Relaxed structures from a DFT study of Hf on Si's site near the interface of monoclinic HfO2(001) on amorphous SiO2

They can include metastable forms and reference structures, such as a clean host or a free molecule. Learned potentials proposed many of the starting structures, and made any amorphous part.

A periodic cell (Hf51O178Si38), relaxed in HSE06:
267
Lattice="11.4649 0 0 0.1224 11.5557 0 0 0 26.6217" pbc="T T T"
O 0.492 4.074 0.027
O 10.35 1.913 0.137
O 2.834 8.574 0.09
O 7.919 8.809 0.128
O 1.121 6.703 0.198
O 3.591 11.098 0.191
O 6.121 4.005 0.285
O 9.608 5.296 0.505
O 0.567 9.29 0.533
O 7.428 0.31 0.567
O 2.74 2.366 0.607
O 5.448 6.981 0.723
Hf 5.693 11.329 0.736
Hf 3.539 6.745 0.913
Hf 9.974 9.011 0.994
Hf 0.741 2.207 1.176
Hf 7.707 4.447 1.23
Hf 9.084 0.778 1.414
Hf 4.629 3.148 1.375
Hf 0.096 5.553 1.582
Hf 2.403 10.032 1.577
O 1.19 0.279 1.732
Hf 6.81 7.938 1.686
O 3.609 4.899 1.781
O 8.287 2.684 1.853
O 5.872 9.696 1.928
O 10.597 7.333 2.003
O 5.416 1.415 2.312
O 7.723 6.133 2.45
O 10.096 10.675 2.413
O 0.881 3.743 2.527
O 3.275 8.308 2.572
O 10.809 1.71 2.732
O 8.592 8.643 2.733
O 6.277 4.008 2.82
O 1.632 6.242 2.829
O 3.834 10.906 2.844
O 10.299 5.089 3.228
O 8.081 0.527 3.273
O 3.552 2.846 3.262
O 1.227 9.707 3.288
O 5.863 7.539 3.486
Hf 0.324 11.533 3.64
Hf 7.125 2.289 3.689
Hf 2.598 4.601 3.699
Hf 9.478 6.944 3.713
Hf 4.825 9.313 3.777
Hf 3.946 1.026 4.038
Hf 10.844 3.324 4.147
Hf 1.749 7.898 4.139
Hf 8.645 10.283 4.108
Hf 6.292 5.657 4.18
O 1.915 0.774 4.406
O 8.838 3.004 4.518
O 4.298 5.37 4.495
O 6.64 9.99 4.486
O 11.205 7.535 4.572
O 5.838 1.298 5.024
O 10.531 10.541 5.045
O 1.287 3.617 5.097
O 8.196 5.911 5.115
O 3.626 8.226 5.17
O 11.137 1.45 5.335
O 6.59 3.757 5.386
O 2.049 6.056 5.419
O 8.939 8.367 5.38
O 4.37 10.696 5.376
O 3.577 2.014 5.914
O 1.35 8.943 5.929
O 8.266 11.291 5.924
O 10.483 4.366 5.95
O 5.941 6.578 6.056
Hf 1.574 1.722 6.285
Hf 8.47 4.039 6.347
Hf 10.838 8.606 6.347
Hf 6.269 10.944 6.308
Hf 3.914 6.34 6.383
Hf 9.891 0.405 6.713
Hf 5.298 2.733 6.717
Hf 0.753 5.048 6.789
Hf 7.684 7.333 6.794
Hf 3.09 9.637 6.755
O 2.118 11.427 7.042
O 8.963 2.224 7.139
O 4.355 4.515 7.145
O 6.709 9.112 7.118
O 11.302 6.841 7.24
O 10.865 10.265 7.647
O 6.195 1.038 7.66
O 1.636 3.34 7.712
O 8.56 5.642 7.768
O 3.989 7.944 7.776
O 0.092 1.276 7.949
O 4.776 10.504 7.948
O 7.011 3.611 7.992
O 2.439 5.901 8.044
O 9.345 8.179 8.04
O 8.813 0.068 8.521
O 4.27 2.42 8.541
O 1.997 9.289 8.517
O 11.141 4.694 8.617
O 6.658 7.023 8.684
Hf 7.903 1.861 8.904
Hf 1.079 11.102 8.878
Hf 3.317 4.196 8.977
Hf 5.661 8.796 8.951
Hf 10.225 6.502 9.071
Hf 4.694 0.587 9.292
Hf 0.15 2.883 9.375
Hf 7.092 5.193 9.434
Hf 9.368 9.82 9.365
Hf 2.486 7.542 9.46
O 2.697 0.25 9.668
O 7.384 9.526 9.743
O 9.629 2.43 9.872
O 5.087 4.886 9.865
O 0.522 7.089 9.929
O 11.248 10.125 10.205
O 6.579 0.836 10.259
O 2.012 3.173 10.306
O 8.954 5.369 10.395
O 4.421 7.73 10.396
O 0.458 0.984 10.549
O 7.33 3.285 10.529
O 5.135 10.223 10.527
O 2.829 5.595 10.642
O 9.686 7.906 10.737
O 4.31 1.62 11.069
O 2.109 8.825 11.112
O 8.966 10.942 11.146
O 11.248 3.867 11.252
Hf 2.313 1.208 11.528
O 6.712 6.114 11.523
Hf 9.213 3.625 11.584
Hf 4.708 5.92 11.631
Hf 7.057 10.454 11.614
Hf 0.113 8.241 11.713
Hf 6.122 2.197 11.795
Hf 10.753 11.524 11.837
Hf 3.847 9.463 11.907
Hf 1.549 4.588 12.032
O 3.021 11.14 12.346
Hf 8.405 7.029 12.395
O 7.517 8.755 12.389
O 5.007 3.859 12.495
O 1.461 6.871 12.588
O 11.026 9.83 12.714
O 9.635 1.647 12.792
O 2.539 2.891 12.846
O 7.202 0.673 12.882
O 7.612 3.071 13.033
O 4.008 7.701 13
O 9.345 4.939 13.091
O 5.452 10.513 13.103
O 0.695 0.659 13.15
O 10.481 7.064 13.174
O 3.283 5.385 13.281
Si 3.991 3.114 13.547
O 4.779 1.609 13.599
Si 8.249 1.708 13.639
O 0.466 4.768 13.649
Si 2.719 6.88 13.597
Si 10.585 5.578 13.935
Si 5.037 0.068 14.245
O 1.621 9.842 14.277
O 8.08 6.93 14.379
Si 0.837 11.297 14.47
O 3.881 3.508 15.065
O 2.322 7.424 15.072
O 10.795 11.026 15.053
O 3.929 11.088 15.1
O 8.209 1.702 15.261
O 6.143 0.283 15.39
O 10.43 5.392 15.538
Si 1.636 8.819 15.544
O 8.991 9.102 15.572
O 1.512 0.428 15.725
Si 8.245 7.661 15.787
O 0.092 8.658 15.963
Si 10.375 9.78 16.011
Si 6.9 1.425 16.227
Si 2.901 11.159 16.323
O 6.015 2.783 16.423
O 6.796 7.885 16.439
Si 4.615 3.615 16.486
O 4.77 5.199 16.745
O 2.464 9.626 16.692
O 9.035 6.873 16.992
Si 10.274 5.845 17.076
O 3.567 3.007 17.542
O 10.265 10.348 17.502
O 3.403 0.361 17.592
O 0.153 6.586 17.591
O 4.588 7.762 17.628
O 7.226 0.83 17.691
Si 6.091 8.375 17.786
Si 4.217 6.202 17.897
O 6.336 9.961 17.857
O 2.639 6.066 18.101
O 10.064 4.656 18.2
Si 3.111 1.735 18.407
Si 7.062 11.132 18.704
O 1.541 1.774 18.75
Si 1.22 6.385 18.776
Si 10.092 10.618 19.067
O 4.998 5.712 19.221
O 6.626 7.784 19.21
O 10.787 0.397 19.444
O 8.498 10.737 19.357
O 4.032 1.771 19.718
Si 10.759 4.388 19.672
O 0.723 5.149 19.686
O 1.313 7.706 19.684
Si 0.415 1.493 19.881
O 10.755 9.409 19.919
O 6.001 11.439 19.874
O 11.028 2.848 20.044
Si 6.141 6.489 20.044
O 7.413 5.542 20.269
Si 0.718 8.933 20.519
O 1.825 10.123 20.475
Si 4.862 0.81 20.708
O 9.848 4.969 20.878
O 1.21 0.999 21.228
Si 8.369 5.074 21.479
O 5.447 6.827 21.478
O 3.837 11.519 21.508
O 5.865 1.703 21.597
Si 2.237 11.237 21.587
O 5.299 4.199 21.946
O 7.842 3.608 21.985
O 0.517 8.542 22.081
Si 6.365 3.037 22.329
Si 5.034 5.682 22.545
O 8.284 6.199 22.661
O 3.528 5.756 23.071
O 1.798 10.619 23.053
Si 0.754 9.389 23.434
O 5.987 5.824 23.841
O 6.331 2.666 23.92
Si 7.385 6.588 23.968
O 10.832 9.979 23.976
O 3.878 1.418 24.069
O 1.688 4.525 24.328
O 7.086 8.137 24.256
O 9.877 0.792 24.373
O 10.97 3.103 24.41
Si 3.186 5.089 24.517
O 8.278 10.332 24.494
O 1.295 8.427 24.61
Si 4.961 2.447 24.717
O 10.77 5.616 24.761
Si 9.758 10.81 24.829
O 4.144 3.826 24.866
Si 0.28 4.376 25.048
Si 10.855 1.728 25.204
O 8.155 6.006 25.269
Si 7.262 9.367 25.305
O 0.904 1.211 25.569
Hf 2.892 1.029 25.73
O 3.382 6.114 25.694
O 5.943 10.156 25.73
Si 9.679 6.235 25.774
O 10.111 7.751 26.007
O 4.995 1.736 26.227
Si 1.323 8.185 26.204
O 9.944 10.777 26.444

A periodic cell (Hf51O178Si38), relaxed in HSE06:
267
Lattice="11.4649 0 0 0.1224 11.5557 0 0 0 26.6217" pbc="T T T"
O 0.421 4.029 0.015
O 3.481 11.187 0.031
O 10.31 1.808 0.083
O 7.897 8.803 0.122
O 1.21 6.624 0.248
O 0.565 9.207 0.473
O 7.336 0.29 0.55
O 2.768 2.393 0.589
O 9.557 5.181 0.555
Hf 5.581 11.273 0.598
O 5.51 6.798 0.7
Hf 3.556 6.703 0.847
Hf 9.958 8.961 0.976
Hf 0.755 2.146 1.103
Hf 7.598 4.473 1.094
Hf 9.028 0.741 1.348
Hf 2.389 10.047 1.448
Hf 4.374 3.113 1.541
Hf 0.082 5.494 1.591
O 1.149 0.237 1.707
O 8.197 2.738 1.712
Hf 6.79 7.915 1.653
O 5.77 9.628 1.826
O 3.546 4.938 1.868
O 10.581 7.286 1.987
O 5.31 1.411 2.275
O 7.708 6.067 2.389
O 10.031 10.649 2.377
O 0.871 3.704 2.512
O 3.238 8.274 2.49
O 10.766 1.684 2.68
O 6.184 4.027 2.651
O 8.554 8.6 2.705
O 3.79 10.885 2.768
O 1.532 6.221 2.893
O 8.043 0.551 3.226
O 10.3 5.072 3.246
O 1.203 9.694 3.207
O 3.467 2.836 3.327
O 5.839 7.52 3.441
Hf 7.069 2.296 3.607
Hf 0.292 11.511 3.596
Hf 9.464 6.915 3.698
Hf 4.776 9.286 3.71
Hf 2.505 4.64 3.767
Hf 3.905 0.96 4.04
Hf 10.809 3.281 4.112
Hf 6.249 5.641 4.143
Hf 1.702 7.922 4.093
Hf 8.605 10.278 4.067
O 1.877 0.746 4.387
O 8.783 3.005 4.439
O 6.592 9.993 4.414
O 4.265 5.353 4.491
O 11.169 7.546 4.553
O 5.811 1.296 4.967
O 10.492 10.529 5.004
O 1.237 3.6 5.104
O 8.156 5.899 5.072
O 3.587 8.223 5.12
O 11.102 1.436 5.306
O 6.538 3.752 5.295
O 4.331 10.693 5.319
O 2.02 6.04 5.429
O 8.903 8.361 5.355
O 3.548 1.976 5.91
O 10.441 4.335 5.934
O 1.315 8.951 5.892
O 8.231 11.274 5.881
O 5.915 6.577 6.012
Hf 1.535 1.712 6.278
Hf 8.434 4.033 6.299
Hf 10.802 8.605 6.329
Hf 6.237 10.938 6.268
Hf 3.889 6.336 6.374
Hf 9.856 0.396 6.685
Hf 5.266 2.728 6.688
Hf 3.055 9.63 6.73
Hf 0.706 5.033 6.791
Hf 7.655 7.329 6.768
O 2.088 11.418 7.019
O 8.919 2.213 7.089
O 4.335 4.514 7.127
O 6.679 9.113 7.078
O 11.271 6.838 7.217
O 6.167 1.034 7.615
O 10.838 10.265 7.621
O 1.613 3.331 7.705
O 8.531 5.636 7.728
O 3.967 7.947 7.745
O 0.061 1.274 7.928
O 6.982 3.614 7.945
O 4.748 10.506 7.909
O 2.421 5.896 8.039
O 9.318 8.18 8.024
O 8.787 0.072 8.494
O 4.262 2.43 8.521
O 1.975 9.287 8.492
O 11.12 4.698 8.608
O 6.635 7.027 8.655
Hf 7.886 1.871 8.881
Hf 5.644 8.804 8.929
Hf 1.061 11.106 8.865
Hf 3.304 4.202 8.976
Hf 10.204 6.512 9.065
Hf 4.673 0.592 9.27
Hf 0.133 2.884 9.373
Hf 7.081 5.195 9.41
Hf 9.353 9.826 9.355
Hf 2.473 7.542 9.452
O 2.676 0.27 9.64
O 7.366 9.533 9.721
O 9.605 2.451 9.847
O 5.081 4.896 9.857
O 0.504 7.094 9.912
O 6.564 0.853 10.229
O 11.234 10.135 10.185
O 2 3.183 10.301
O 8.942 5.364 10.357
O 4.414 7.742 10.37
O 0.442 0.995 10.536
O 7.311 3.302 10.504
O 5.118 10.238 10.497
O 2.824 5.604 10.638
O 9.671 7.912 10.732
O 4.299 1.633 11.046
O 2.102 8.825 11.095
O 8.96 10.955 11.125
O 11.235 3.876 11.243
Hf 2.302 1.228 11.522
O 6.714 6.138 11.541
Hf 9.201 3.657 11.578
Hf 4.71 5.927 11.635
Hf 7.044 10.481 11.592
Hf 0.103 8.242 11.707
Hf 6.106 2.215 11.781
Hf 10.748 11.532 11.839
Hf 3.842 9.472 11.89
Hf 1.544 4.597 12.04
O 3.011 11.146 12.304
O 7.503 8.792 12.388
O 5.002 3.879 12.501
Hf 8.396 7.074 12.453
O 1.459 6.871 12.579
O 11.019 9.831 12.696
O 9.632 1.661 12.769
O 7.197 0.694 12.853
O 2.547 2.907 12.85
O 7.612 3.087 13.007
O 4.007 7.702 12.975
O 0.712 0.683 13.134
O 9.329 4.971 13.112
O 5.443 10.542 13.078
O 10.486 7.08 13.167
O 3.277 5.394 13.289
O 4.79 1.631 13.588
Si 8.248 1.724 13.621
Si 3.993 3.135 13.572
O 0.445 4.769 13.64
Si 2.715 6.894 13.594
Si 10.584 5.603 13.958
Si 5.053 0.089 14.24
O 1.638 9.883 14.266
O 8.147 7.055 14.444
Si 0.872 11.345 14.477
O 10.82 11.08 15.027
O 3.89 3.509 15.098
O 2.322 7.461 15.055
O 3.942 11.124 15.09
O 8.219 1.716 15.238
O 6.171 0.289 15.374
Si 1.656 8.865 15.541
O 10.496 5.469 15.571
O 1.549 0.465 15.733
O 9.021 9.213 15.731
Si 8.313 7.744 15.884
O 0.114 8.727 15.967
Si 10.437 9.889 16.076
Si 6.925 1.428 16.227
Si 2.941 11.197 16.343
O 6.039 2.786 16.414
Si 4.635 3.611 16.526
O 6.864 7.918 16.547
O 2.505 9.656 16.68
O 4.786 5.198 16.785
O 9.12 6.924 17.05
Si 10.381 5.921 17.127
O 10.476 10.543 17.531
O 3.478 0.368 17.607
O 3.637 2.987 17.614
O 0.244 6.697 17.624
O 7.272 0.836 17.682
O 4.644 7.771 17.684
Si 4.259 6.212 17.944
Si 6.134 8.405 17.885
O 6.375 9.99 17.969
O 2.684 6.094 18.163
O 10.205 4.733 18.258
Si 3.24 1.704 18.514
Si 1.3 6.564 18.841
Si 7.173 11.167 18.755
O 1.699 1.723 18.932
Si 10.249 10.741 19.114
O 5.048 5.71 19.263
O 6.64 7.806 19.319
O 8.636 10.777 19.325
O 10.858 0.534 19.596
O 1.51 7.943 19.634
O 4.238 1.742 19.769
Si 10.881 4.488 19.752
O 0.745 5.409 19.828
O 10.906 9.514 19.923
O 6.232 11.514 20.004
Si 0.562 1.547 20.083
O 11.263 2.979 20.121
Si 6.16 6.492 20.117
O 7.438 5.56 20.357
Si 0.871 9.091 20.592
Si 4.965 0.748 20.824
O 1.863 10.318 20.818
O 9.877 4.97 20.938
O 1.272 1.123 21.475
Si 8.397 5.006 21.523
O 3.965 11.4 21.509
O 5.434 6.789 21.557
O 5.856 1.626 21.88
O 7.885 3.513 21.95
O 5.37 4.163 21.991
O 0.505 8.41 22.038
Si 2.369 11.438 22.089
Si 6.419 3.008 22.423
Si 5.014 5.62 22.582
O 8.259 6.033 22.801
O 3.497 5.577 23.093
O 1.666 10.425 23.277
Si 0.673 9.178 23.44
O 2.832 0.823 23.498
O 5.894 5.783 23.944
O 10.695 9.658 24.007
O 6.519 2.901 24.068
Si 7.335 6.473 24.052
O 10.041 0.61 24.297
O 1.604 4.411 24.321
O 7.145 8.041 24.292
O 10.869 3.026 24.39
Si 3.129 4.859 24.495
O 8.219 10.342 24.491
O 1.182 8.133 24.586
O 3.978 3.423 24.738
O 10.667 5.524 24.776
Si 9.756 10.677 24.789
Si 0.187 4.284 25.033
Si 10.883 1.634 25.17
Hf 2.981 1.135 25.34
Si 5.47 2.931 25.261
Si 7.251 9.322 25.284
O 8.031 5.852 25.414
O 0.957 1.33 25.645
O 3.464 5.762 25.744
O 5.883 10.041 25.677
Si 9.604 6.119 25.823
O 5.039 1.486 25.881
O 10.02 7.625 26.055
Si 1.33 8.084 26.171
O 9.901 10.704 26.42
O 5.95 3.757 26.598
O 2.862 8.509 26.6

A periodic cell (Hf51O178Si38, charge -1, net moment 1 μB), relaxed in HSE06:
267
Lattice="11.4649 0 0 0.1224 11.5557 0 0 0 26.6217" pbc="T T T"
O 0.487 4.108 0.004
O 2.866 8.562 0.037
O 10.302 1.969 0.139
O 7.928 8.83 0.132
O 1.149 6.7 0.19
O 6.086 4.025 0.303
O 3.787 11.157 0.418
O 7.529 0.383 0.481
O 9.606 5.305 0.506
O 0.571 9.242 0.549
O 2.745 2.304 0.626
O 5.459 7.01 0.701
Hf 5.801 11.365 0.711
Hf 3.551 6.737 0.889
Hf 9.994 9.023 0.995
Hf 0.766 2.226 1.125
Hf 7.682 4.455 1.23
Hf 4.59 3.101 1.344
Hf 9.123 0.812 1.423
Hf 2.418 10.073 1.493
Hf 0.102 5.559 1.569
O 1.173 0.286 1.701
Hf 6.811 7.963 1.685
O 3.609 4.892 1.781
O 8.284 2.705 1.875
O 10.598 7.331 1.999
O 5.909 9.737 1.953
O 5.446 1.418 2.331
O 7.727 6.151 2.443
O 10.102 10.683 2.418
O 0.889 3.76 2.508
O 3.287 8.302 2.542
O 10.825 1.721 2.727
O 8.6 8.651 2.737
O 6.294 4.027 2.837
O 1.63 6.249 2.828
O 3.776 10.883 2.948
O 10.303 5.092 3.227
O 8.07 0.526 3.263
O 3.557 2.84 3.262
O 1.232 9.716 3.264
O 5.859 7.54 3.475
Hf 0.343 11.528 3.613
Hf 7.119 2.297 3.68
Hf 2.606 4.603 3.675
Hf 9.484 6.945 3.701
Hf 4.819 9.324 3.767
Hf 3.948 1.019 4.04
Hf 10.851 3.324 4.126
Hf 1.759 7.922 4.096
Hf 8.648 10.293 4.098
Hf 6.296 5.668 4.166
O 1.91 0.793 4.412
O 8.845 3 4.523
O 4.303 5.372 4.496
O 6.647 9.984 4.502
O 11.212 7.547 4.561
O 5.841 1.298 5.038
O 10.536 10.545 5.04
O 1.288 3.618 5.089
O 8.198 5.912 5.113
O 3.623 8.229 5.161
O 11.135 1.457 5.338
O 6.592 3.759 5.393
O 2.051 6.057 5.415
O 8.945 8.366 5.384
O 4.388 10.693 5.412
O 3.578 2.017 5.923
O 10.488 4.373 5.945
O 1.356 8.956 5.915
O 8.275 11.303 5.921
O 5.944 6.59 6.054
Hf 1.574 1.727 6.273
Hf 8.479 4.038 6.331
Hf 10.85 8.611 6.327
Hf 6.279 10.944 6.308
Hf 3.914 6.343 6.366
Hf 9.9 0.408 6.696
Hf 5.302 2.732 6.709
Hf 3.094 9.638 6.743
Hf 0.758 5.052 6.767
Hf 7.69 7.333 6.783
O 2.121 11.43 7.044
O 8.971 2.227 7.145
O 4.357 4.518 7.144
O 6.723 9.115 7.131
O 11.305 6.844 7.234
O 10.869 10.27 7.643
O 6.201 1.044 7.668
O 1.639 3.35 7.709
O 8.565 5.646 7.766
O 3.993 7.949 7.773
O 0.096 1.281 7.951
O 7.017 3.614 7.992
O 2.442 5.908 8.04
O 9.35 8.181 8.043
O 4.784 10.503 7.963
O 8.813 0.067 8.518
O 4.273 2.421 8.545
O 1.995 9.288 8.512
O 11.142 4.696 8.613
O 6.659 7.02 8.685
Hf 7.907 1.861 8.895
Hf 5.666 8.795 8.946
Hf 1.082 11.102 8.867
Hf 3.317 4.197 8.962
Hf 10.229 6.503 9.057
Hf 4.7 0.587 9.286
Hf 0.153 2.886 9.363
Hf 7.097 5.191 9.419
Hf 2.488 7.543 9.444
Hf 9.37 9.823 9.351
O 2.702 0.243 9.672
O 7.39 9.517 9.75
O 9.634 2.427 9.875
O 5.091 4.886 9.861
O 0.524 7.093 9.923
O 11.247 10.122 10.2
O 6.583 0.831 10.26
O 2.013 3.169 10.303
O 8.954 5.368 10.393
O 4.418 7.726 10.395
O 0.461 0.982 10.546
O 7.332 3.282 10.526
O 5.141 10.217 10.531
O 2.828 5.591 10.633
O 9.69 7.898 10.742
O 4.314 1.616 11.071
O 2.108 8.829 11.108
O 8.968 10.942 11.143
O 11.25 3.871 11.248
Hf 2.317 1.204 11.519
O 6.713 6.119 11.527
Hf 9.215 3.626 11.573
Hf 4.711 5.92 11.616
Hf 7.061 10.447 11.611
Hf 0.114 8.241 11.704
Hf 6.127 2.193 11.787
Hf 10.754 11.522 11.825
Hf 3.843 9.463 11.9
Hf 1.554 4.584 12.019
Hf 8.412 7.025 12.386
O 7.532 8.755 12.4
O 3.025 11.142 12.356
O 5.01 3.854 12.486
O 1.463 6.87 12.575
O 11.03 9.831 12.71
O 9.639 1.643 12.792
O 2.541 2.887 12.842
O 7.203 0.67 12.881
O 7.615 3.07 13.029
O 4.005 7.709 13.003
O 0.69 0.652 13.149
O 9.354 4.935 13.088
O 5.456 10.505 13.101
O 10.488 7.064 13.18
O 3.289 5.387 13.268
Si 3.995 3.108 13.535
O 4.78 1.604 13.6
Si 8.251 1.706 13.632
O 0.478 4.769 13.647
Si 2.719 6.878 13.586
Si 10.593 5.573 13.931
Si 5.034 0.06 14.237
O 1.616 9.825 14.271
O 8.084 6.916 14.377
Si 0.828 11.279 14.459
O 10.787 11.009 15.049
O 3.892 3.517 15.05
O 2.313 7.407 15.066
O 3.926 11.076 15.093
O 8.206 1.697 15.256
O 6.138 0.272 15.386
O 10.433 5.376 15.535
Si 1.629 8.801 15.537
O 8.98 9.09 15.581
O 1.502 0.407 15.718
Si 8.244 7.641 15.785
O 11.55 8.644 15.96
Si 10.368 9.766 16.009
Si 6.899 1.412 16.219
Si 2.894 11.14 16.312
O 6.01 2.767 16.425
O 6.794 7.845 16.445
Si 4.612 3.603 16.477
O 2.462 9.607 16.683
O 4.77 5.183 16.756
O 9.042 6.859 16.99
Si 10.278 5.829 17.073
O 3.547 2.988 17.512
O 10.266 10.337 17.499
O 3.395 0.342 17.582
O 0.158 6.567 17.585
O 4.586 7.742 17.638
O 7.235 0.809 17.677
Si 6.096 8.345 17.792
O 6.353 9.929 17.847
Si 4.214 6.182 17.909
O 2.636 6.042 18.111
O 10.061 4.645 18.201
Si 3.101 1.72 18.388
O 1.532 1.76 18.732
Si 7.067 11.111 18.69
Si 1.216 6.372 18.781
Si 10.093 10.604 19.065
O 4.992 5.69 19.232
O 6.624 7.754 19.218
O 10.784 0.385 19.441
O 8.498 10.722 19.352
O 4.031 1.768 19.69
Si 10.747 4.375 19.679
O 0.706 5.145 19.697
O 1.313 7.699 19.676
O 5.993 11.423 19.842
Si 0.414 1.48 19.874
O 10.753 9.392 19.913
O 11.028 2.834 20.035
Si 6.135 6.464 20.061
O 7.402 5.51 20.283
O 1.821 10.12 20.445
Si 0.72 8.926 20.516
Si 4.863 0.803 20.677
O 9.828 4.935 20.885
O 1.22 0.99 21.212
O 5.869 1.701 21.547
Si 8.353 5.044 21.503
O 5.438 6.81 21.489
O 3.842 11.504 21.465
Si 2.246 11.224 21.567
O 5.295 4.188 21.947
O 7.824 3.587 22.024
O 0.526 8.539 22.074
Si 6.338 3.01 22.346
Si 5.024 5.664 22.561
O 8.274 6.182 22.669
O 1.824 10.597 23.022
O 3.517 5.731 23.075
Si 0.775 9.386 23.434
O 6.256 2.583 23.908
O 5.98 5.816 23.852
Si 7.378 6.58 23.979
O 10.863 10.005 23.955
O 3.861 1.218 24.099
O 1.638 4.532 24.277
O 7.1 8.134 24.251
O 9.886 0.808 24.372
O 10.853 3.177 24.402
Si 3.159 5.016 24.5
O 8.329 10.315 24.487
O 1.282 8.388 24.591
Si 4.886 2.317 24.717
O 4.069 3.709 24.776
O 10.764 5.672 24.756
Si 9.798 10.823 24.834
Si 0.244 4.405 25.027
Si 10.806 1.801 25.208
O 8.143 6 25.28
Si 7.294 9.371 25.295
O 0.873 1.405 25.584
Hf 2.811 0.824 25.744
O 3.402 6.003 25.703
O 5.983 10.173 25.703
Si 9.667 6.25 25.783
O 10.088 7.767 26.009
O 5.051 1.712 26.243
Si 1.344 8.184 26.19
O 10.002 10.78 26.442
